r2SCAN-L gives the V<sub>Ru</sub><sup>0</sup> defect (next to 6 Hf and 2 Nb) in Hf<sub>5</sub>NbRu<sub>6</sub> (Immm) (24-atom supercell) a density of states within about 0.4 eV of the Fermi level of 0.351 states/eV per atom.
r2SCAN+D3(BJ)-ATM gives the (001) surface of NbVMo3 (Cmcm) (6.6 Å film) a surface energy of 3.2 J/m².
PBEsol predicts that CaZnCdTeO<sub>6</sub> (R3) has a bulk modulus of 135 GPa.
PET-OMAD-S (machine-learned potential) gives the Sb<sub>Te</sub> defect (site 4 of 4) in HgZn<sub>3</sub>Te<sub>4</sub> (P1) (on 1 of 16 sublattice sites) a substitution energy of 1.0 eV.
AM05 predicts that the Ga<sub>Si</sub><sup>0</sup> defect in PtGaSi (P4/nmm) (relative to the pure elements, supercell of 24 atoms) (remark: doubtful: it includes the strain energy of another functional's geometry) has a defect formation energy of 0.0 eV.
HISS+SOC predicts that the (100) surface of Li2SrSnSe4 (I-42m) (7.0 Å film) has an ionization potential of 7.2 eV.
PBEsol predicts that a (001) surface slab of TiPt<sub>4</sub> (~14 Å thick, indexed on the ordered crystal's axes, outermost Pt replaced by Ir) has a mean distance to the nearest neighbour of 2.634 Å, a height between the outermost atoms of 12.22 Å and a distance from a replaced site to the nearest atom of the rest of the film of 2.603 Å.
r2SCAN predicts that the Ga<sub>In</sub> defect in AgInSn (F-43m) (on 1 of 8 sublattice sites) has a lattice constant a of 6.641 Å, a mean distance from the doped site to its 4 nearest neighbours of 2.804 Å and a change in volume per atom of -1.185 %.
DD-r2SCANH predicts that the Pb<sub>Na</sub> defect in CsKNa<sub>2</sub>Te<sub>2</sub> (C2/m) (on 1 of 8 sublattice sites) has a theoretical gap between filled and empty levels of 2.156 eV, a net spin moment of the cell of 1 μB and a largest spin moment on one atom of 0.294 μB.
r2SCAN+D3(BJ) predicts that Hf2TiS5Se (Cm) has a hole mass (harmonic mean over directions) of 0.407 m_e.
PBEsol predicts that Sc4HfTiNb2Ge4 (I-42m) has a density of states within about 0.4 eV of the Fermi level of 0.771 states/eV per atom and an energy of mixing from Sc2TiNbGe2 and Sc2HfNbGe2 in the P-4m2 structure of 4.744 meV/atom.
r2SCAN+D3(BJ) gives a two-dimensional (2D) nanosheet of Zr<sub>3</sub>TaTe<sub>8</sub> (R-3m) (layer count 1) an energy of formation of -0.8 eV per atom.